- 4H-silicon carbide [No. 186], (P_{C} + Mg_{Si}) complex, 4H polytype, charge +1, spin 1, on the quasi-cubic site of C and the quasi-cubic site of Si, about Cs symmetry, nucleus: C with 3 Si at 1.85 to 1.89 Å and 1 Mg at 2.11 Å, with the most spin, mean of 2 alike: PBEsol on HSE06 geometries A_iso(¹³C) 15.7 MHz, dipolar part of the ¹³C hyperfine interaction, (A∥ − A_iso)/2 17.9 MHz, spin-up minus spin-down electron count in the atom's Voronoi cell 0.400 electrons